Simulation summary

amorphous SiO2 with 1.4 free OH per nm², etch step (*O)3Si(OH) + HF(g) + H2O(g) → (*O)3SiF + H2O(g) + H2O(g) (HF replacing OH, with H2O as the proton's relay), at the Si that starts bonded to O at 1.62, O at 1.63, O at 1.65 and O at 1.66 Å, whose 1.62 Å bond breaks, 1.45 nm² cell by HSE06-D3(BJ)//r2SCAN+rVV10 with a ωB97M-V cluster correction (remark: r2SCAN+rVV10 missed its lab check on barriers; one patch of a glass that a learned potential made; one site of one small amorphous model; the surface is metastable, as it has a lower form) => activation barrier (from the adsorbed state) 0.70 eV, transition-state energy (relative to the separated reactants) -0.49 eV, reverse barrier (from the adsorbed products) 0.57 eV, overall barrier (largest rise from any state to a later one, desorption included) 0.82 eV
otherwise clean AlN(10-10) surface, reaction Ga(CH3)2* + H* → GaCH3* + CH4(g) (elimination from an adsorbed fragment; the group's CH3 leaves with the other site's H) at two bonded surface atoms (Al-H and N-Ga(CH3)2), cell cross-section 1.23 nm² parallel to the surface by r2SCAN+rVV10 (remark: not checked against measurements; the forward barrier counts from a state in which a bond has already changed; the surface rearranged as it relaxed) => activation barrier (from an intermediate) 1.61 eV, reverse barrier (from the adsorbed products) 0.88 eV
Ge(111) covered by 1 ML H (one per top Ge atom), etch step (*Ge)SiBr3 + Br(g) → *Ge• + SiBr4(g) (Br• breaking the last Si-Ge back bond, from the Si side), simulation cell with a 1.25 nm² cross-section parallel to the surface by RPBE//r2SCAN+rVV10 (remark: r2SCAN+rVV10 missed its lab check on barriers; a barrierless path may exist; its electronic state is in doubt; semilocal DFT tends to lower or remove radicals' barriers; the gas has taken charge in one state, which semilocal DFT tends to put too low) => activation barrier (from the adsorbed state) 0.24 eV
fluorinated α-Al2O3(0001) with 15.3 F/nm², ligand transfer F* + TiCl4 → Cl* + TiFCl3, which hands Cl to a top Al atom (originally bonded to 3 O and 3 F; already with 1 Cl in place of as many F), simulation cell with a 1.37 nm² cross-section parallel to the surface by RPBE//r2SCAN+rVV10 (remark: r2SCAN+rVV10 missed its lab check on barriers; a higher saddle may lie on the way; a surface atom is also pulled from its site) => activation barrier (from the adsorbed state) 1.09 eV, transition-state energy (relative to the separated reactants) 1.31 eV, reverse barrier (from the adsorbed products) -0.27 eV
bare β-Si3N4(0001), reaction Ti(NMe2)3* → Ti(NMe2)2* + NMe2* (further dissociation; following Ti(NMe2)4 → Ti(NMe2)3* + NMe2*; the grafted Ti is bonded to three N of the surface), calculated in a cell of 1.50 square nanometers by RPBE//r2SCAN+rVV10 (remark: not checked against measurements; the saddle may be that of another motion) => activation barrier (from the start of the path) 0.65 eV, reverse barrier 0.01 eV
clean (11-20)-oriented InN surface, reaction N2H4(g) → N2H3* + H* (dissociative adsorption; N2H3 goes to the In atom and H to the N atom) at two bonded surface atoms (bare In and bare N), cell cross-section 1.40 nm² parallel to the surface by r2SCAN+rVV10 (remark: this method missed its lab check on barriers; a higher saddle may lie on the way) => activation barrier (from the adsorbed state) 1.17 eV, transition-state energy (relative to the separated reactants) -0.89 eV, reverse barrier (from an intermediate) 0.59 eV
otherwise H-passivated Si(110) surface, reaction SnH3* + H* → SnH2* + H2(g) (elimination from an adsorbed fragment; the group's H leaves with the other site's H) at two bonded surface atoms (Si-SnH3 and Si-H), calculated in a cell of 1.25 square nanometers by HSE06-D3(BJ)//r2SCAN+rVV10 with a ωB97M-V cluster correction (remark: not checked against measurements) => activation barrier 2.19 eV
(001)-oriented silicon with a chemisorbed hydrogen adlayer (2×1 reconstruction), reaction Ga(CH3)3(g) + H* → Ga(CH3)2* + CH4(g) (exchange with a surface group; the two bonds swap partners) at a surface Ge atom next to Ge, calculated in a cell of 2.36 square nanometers by r2SCAN+rVV10 (remark: not checked against measurements) => activation barrier (from the adsorbed state) 0.84 eV, transition-state energy (relative to the separated reactants) 0.37 eV, reverse barrier (from the adsorbed products) 1.72 eV, overall barrier (largest rise from any state to a later one, desorption included) 0.84 eV